We ran r2SCAN+rVV10 shifted to the HSE06 gap on GaY3Se6 in No. 36 and found that its calculated energy difference ΔE (absorption onset minus band gap) is 0.27 eV, its photon energy at which the direct absorption coefficient reaches 10 μm⁻¹ is 3.33 eV, its absorption coefficient at 589 nm from direct transitions is 0.00 per μm and its ideal solar cell efficiency for a 0.5 μm thick absorber with direct absorption only is 9.3 %.
When C6H18I4N2Pb in No. 14 is calculated with r2SCAN shifted to the HSE06 gap + spin-orbit coupling, the calculated energy difference ΔE (absorption onset minus band gap) is 0.00 eV, the photon energy at which the direct absorption coefficient reaches 10 μm⁻¹ is 2.82 eV, the absorption coefficient at 589 nm from direct transitions is 1.8 per μm and the ideal solar cell efficiency for a 0.5 μm thick absorber with direct absorption only is 20.7 %.